Calculated properties

formula & space group & case & theory & remark & result \\
\hline
Ru(0001) with a (2×2) O adlayer at quarter-monolayer coverage in hcp hollows & - & band of the C-H stretch of CH3 bonded to N (the 3rd highest in wavenumber of 4 such; one mode per cell) at the reacting site after the step Hf(NMe2)4 → Hf(NMe2)3* + NMe2*, in-plane cell area of 1.0 nm² & r²SCAN+rVV10 & such values missed their lab check in r2SCAN+rVV10; the product may have lower forms & harmonic wavenumber 2829 cm-1; anharmonic wavenumber (Morse estimate) 2702 cm-1; harmonic wavenumber with D in place of H 2048 cm-1 \\
silicon-I & - & iron–boron complex (Fe$_{\mathrm{i}}$–B$_{\mathrm{Si}}$), charge +1, Cs but nearly C3v symmetry, local vibrational mode: the 2nd highest of 2 & PBEsol at r²SCAN's lattice & - & harmonic wavenumber (64-site cell, one k-point) 553 cm-1 \\
β-Si3N4(10-10) with 4.5 NH2 and 4.5 NH per nm² & - & band of the symmetric C-H stretch of CH3 bonded to Si (3 modes per cell) at the reacting site after the step N-H* + SiMe3(NMe2) → N-SiMe3* + HNMe2, 1.3 nm² cell & rev-vdW-DF2 & such values missed their lab check in r2SCAN+rVV10; the product may have lower forms & harmonic wavenumber (intensity-weighted mean) 2924 cm-1 \\
SiO$_{2}$ (amorphous, surface OH: 4.1 nm⁻²) & - & band of the Si-O stretch of OH bonded to Si (mixed with the bend of OH bonded to Si; motion of the slab's own bonds; the lower in wavenumber of 2 such; one mode per cell) at the reacting site after the step O-H* + SiCl4 → O-SiCl3* + HCl, in-plane cell area of 1.5 nm² & rev-vdW-DF2 & such values missed their lab check in r2SCAN+rVV10; one small patch, and a learned potential made the glass; the product may have lower forms & harmonic wavenumber 879 cm-1 \\
hydroxylated α-Al2O3(0001), with 15.3 bridging OH per nm² & - & band of the O-H stretch of hydrogen-bonded OH bonded to two Al (the lower in wavenumber of 2 such; 3 modes per cell) at the reacting site before the step O-SiMe3* + ZnEt2 → O-ZnEt* + SiMe3Et (earlier: SiMe3(NMe2) binds at O-H and loses NMe2 as HNMe2), 1.4 nm² cell & r²SCAN+rVV10 & such values missed their lab check in r2SCAN+rVV10 & harmonic wavenumber (intensity-weighted mean) 3589 cm-1; harmonic wavenumber with D in place of H 2613 cm-1 \\
bare Mo(110) & - & band of the Ti-Cl stretch of Cl bonded to Mo and Ti (one mode per cell) at the reacting site before the step TiCl2* → TiCl* + Cl* (earlier: TiCl4 dissociates at its bond to Cl, then the fragment gives Cl to the face), 1.1 nm² cell & rev-vdW-DF2 & such values missed their lab check in r2SCAN+rVV10 & harmonic wavenumber 352 cm-1 \\
ordered Hf$_{0.5}$Zr$_{0.5}$O$_{2}$ & No. 7 & tungsten–carbon complex (W$_{\mathrm{Hf}}$–C$_{\mathrm{O}}$), polar orthorhombic phase, Hf and Zr in alternate (001) planes, charge -1, at a 3-fold site of O, C1 symmetry, local vibrational mode: the only one, mainly a stretch of W-C & DFT (r2SCAN) & its lab check passed, but had no case like this & harmonic wavenumber 1031 cm-1; harmonic wavenumber (¹³C in place of ¹²C at the defect's C) 993 cm-1 \\
bare W(110) surface & - & band of the antisymmetric deformation of CH3 bonded to Si and W (mixed with the umbrella of CH3 bonded to Si and W; the lower in wavenumber of 2 such; 2 modes per cell) at the reacting site after the step SiMe3(NMe2) → SiMe3* + NMe2*, in-plane cell area of 1.1 nm² & rev-vdW-DF2 & such values missed their lab check in r2SCAN+rVV10; the product may have lower forms & harmonic wavenumber (intensity-weighted mean) 1273 cm-1 \\
OH/H-terminated AlN(10-10) (one OH on each surface Al, one H on each surface N) & - & band of the antisymmetric Al-N stretch of NH bonded to three Al (2 modes per cell) at the reacting site before the step O-H* + MoO2Cl2 → O-MoO2Cl* + HCl, in-plane cell area of 0.9 nm² & rev-vdW-DF2 & less sure, as it couples to atoms that were held & harmonic wavenumber (intensity-weighted mean) 651 cm-1 \\
diamond-cubic germanium & - & boron–arsenic complex (B$_{\mathrm{Ge}}$–As$_{\mathrm{Ge}}$), at the measured lattice, charge 0, C3v symmetry, local vibrational mode: the highest of 2, 2-fold degenerate & DFT (PBEsol) & - & harmonic wavenumber (64-site cell, one k-point) 546 cm-1 \\
InGaZnO$_{4}$ (amorphous, surface OH: 6.9 nm⁻²) & - & band of the O-H stretch of hydrogen-bonded OH bonded to Al and In (one mode per cell) at the reacting site before the step O-H* + O-AlCl2* → (O)2AlCl* + HCl (earlier: AlCl3 monomer binds at O-H and loses Cl as HCl), in-plane cell area of 1.2 nm² & DFT (PBEsol) & such values missed their lab check in r2SCAN+rVV10; one small patch, and a learned potential made the glass; other bonds also changed, which the equation doesn't show & harmonic wavenumber 2655 cm-1 \\
(-111) facet of monoclinic HfO$_{2}$ hydroxylated to 2.3 terminal and 2.3 bridging OH sites per nm² & - & band of the bend of OH bonded to two Hf (the highest in wavenumber of 3 such; one mode per cell) at the reacting site before the step O-H* + O-HfCl3* → (O)2HfCl2* + HCl (earlier: HfCl4 binds at O-H and loses Cl as HCl), in-plane cell area of 1.3 nm² & DFT (PBEsol) & such values missed their lab check in r2SCAN+rVV10 & harmonic wavenumber 1151 cm-1 \\
ZB indium(III) phosphide & - & selenium–phosphorus complex (Se$_{\mathrm{P}}$–P$_{\mathrm{In}}$), charge +1, C3v symmetry, local vibrational mode: the 2nd highest of 5 & RPBE at r²SCAN's lattice & may lie within the host's longitudinal optical band & harmonic wavenumber (64-site cell, one k-point) 362 cm-1 \\